Computed values

MACE-MPA-0 (machine-learned potential) predicts that Bi substituting for In in InSiTe3 [P-31m] (1 in 6) (remark: doubtful: it includes the strain energy of another functional's geometry) has a ΔE_sub of 0.09 eV.
r2SCAN+D3(BJ)+SOC gives Si substituting for As in Na2RaAs2 [I4/mmm] (1 in 18) (remark: doubtful: it includes the strain energy of another functional's geometry) a ΔE_sub of 1.91 eV.
r2SCAN+D3(BJ) predicts that a (100)-oriented Ba2Au2Sn surface [Immm] (7.1 Å slab) (remark: doubtful) has an electronic density of states near the Fermi level (within about 0.2 eV) of 0.466 states/eV per atom.
LDA predicts that a (010)-oriented Cu2ZnGeS2Se2 surface [Pmn21] (13.2 Å slab) has a CBM depth below vacuum of 4.56 eV.
LDA predicts that the neutral C interstitial (C_i) in Sc3ZnO [P63/m] (30-atom host supercell) has an electronic density of states near the Fermi level (within about 0.4 eV) of 0.775 states/eV per atom.
LDA gives YNiIn2 [Cmcm] (remark: doubtful: it includes the strain energy of another functional's geometry) a formation enthalpy of -0.52 eV/atom.
r2SCAN+SOC predicts that a (10-10)-oriented ZrTiSn surface [P-62m] (19.3 Å slab) (remark: doubtful: it includes the strain energy of another functional's geometry) has a γ_surf of 2.01 J/m^2.
LDA predicts that Li6S2Se [I4/mmm] has a calculated minimum direct band gap of 3.265 eV.
SOGGA11 predicts that Hf4Zn2In5 [P2/m] has a volume of 21.8 Å^3/atom.
r2SCAN+SOC predicts that ordered In0.6Al0.4P [C2/m] has an electronic density of states near the Fermi level (within about 0.2 eV) of 0.414 states/eV per atom.
PBEsol gives Cs2CdSbH [P21/m] a volume of 36.8 Å^3/atom.
v2-sregTM predicts that a (10-10) surface slab of ScRuIn (~11 Å thick, indexed on the ordered crystal's axes) has an electronic density of states near the Fermi level (within about 0.2 eV) of 0.714 states/eV per atom.
HSE12s gives a (110) surface slab of LaYAgCu (t ≈ 8 Å, outermost Ag atoms replaced with Au) an electronic density of states near the Fermi level (within about 0.2 eV) of 0.703 states/eV per atom.
DD-RSH-CAM predicts that Te replacing I (Te_I) in NaH2I [P21/m] (site fraction 1/8) (remark: doubtful) has a calculated largest energy gap near the Fermi level of 3.102 eV.
PBEsol predicts that the (11-20) surface of BaCaCu2Si2 [P-3m1] (8.2 Å film) has a work function φ of 3.48 eV.
r2SCAN+SOC predicts that the (11-20) surface of HfNbCN [P3m1] (6.2 Å film) has a work function φ of 3.96 eV.